Calculated properties

orthorhombic Ge2 O8 Sn1 Zr1 in C222; DFT (PBEsol) (remark: doubtful); hole effective mass (harmonic mean over directions): 3.327 m₀